## fluorinated m-HfO2(001) with 7.6 bridging F/nm², F atom (bonded to C, and to Hf of the surface) of intact adsorbed hexafluoroacetylacetone (enol), coverage 0.95 per nm²
PBEsol ΔSCF on r²SCAN+rVV10 geometries results
remark: its lab check passed, but had no case like this; one of several forms of this termination; the surface is metastable, as it has a lower form; at best metastable, as a reacted form is lower
binding energy Eb of the fluorine 1s level with respect to the vacuum level of the surface without adsorbates (calibrated to one measured line): 693.96 eV